Q: What does rev-vdW-DF2 give for a neutral H interstitial in Pd4Ag2Cu3 in C2/m (36-atom cell)?
A: The mean density of states in a window of roughly ±0.4 eV centred on EF is 0.482 states/eV per atom.

Task: estimate the rVV10 result for a neutral Ta vacancy in Ta2WVS8 in Imm2 (24-atom cell).
Answer: mean density of states in a window of roughly ±0.4 eV centred on EF 0.535 states/eV per atom